In<sub>5</sub>P<sub>2</sub>Sb<sub>3</sub> [R3m, no. 160] | PET-MAD-S 1.6+D3(BJ) (machine-learned potential) | frequency of the lowest Γ-point optical mode (negative values denote imaginary frequencies): 26.87 cm^-1
ScBi<sub>2</sub>TiO<sub>6</sub> [R3, no. 146] | PET-OMat-S (machine-learned potential) | frequency of the lowest Γ-point optical mode (negative values denote imaginary frequencies): 47.58 cm^-1
SrSi<sub>2</sub> [I4/mmm, no. 139] | optB88-vdW | frequency of the lowest Γ-point optical mode (negative values denote imaginary frequencies): 165.1 cm^-1
InSbSTe2 [R3m] | DFT-LDA | frequency of the lowest Γ-point optical mode (negative values denote imaginary frequencies): 56.65 cm^-1
Ba2CaTeO6 [Fm-3m], at 12 GPa | DFT (PBE) | frequency of the lowest Γ-point optical mode (negative values denote imaginary frequencies): -49.97 cm^-1 | average high-frequency dielectric constant: 4.013
MoFeCo<sub>3</sub>Cu<sub>3</sub> [P-4m2, no. 115] | MACE-MPA-0 (machine-learned potential) | frequency of the lowest Γ-point optical mode (negative values denote imaginary frequencies): 113.6 cm^-1
Mo<sub>3</sub>S<sub>4</sub>Se<sub>2</sub>, two-dimensional structure, isotropic in-plane strain of -1% | GFN1-xTB (tight binding) | frequency of the lowest Γ-point optical mode (negative values denote imaginary frequencies): 90.64 cm^-1
IrCu [P-6m2], +0.75% biaxial strain in the (0001) plane | DFT (PBE) | frequency of the lowest Γ-point optical mode (negative values denote imaginary frequencies): 98.68 cm^-1